DFT results

Cr(110)–Sn-terminated Ti2SnC(0001) interface | r²SCAN+rVV10 | W_sep: 3.23 J/m2 | work of adhesion Wad (at most 2γ_metal): 3.23 J/m2 | contact angle θ: 88 degrees | separation between the metal and substrate slabs: 2.38 Å
monolayer WSe2 on TaN(110) | r²SCAN+rVV10 with HSE06 band edges (remark: this method failed a lab check: a barrier's change between two contacts, against spectra) | n-SBH: 0.544 eV | p-SBH: 1.205 eV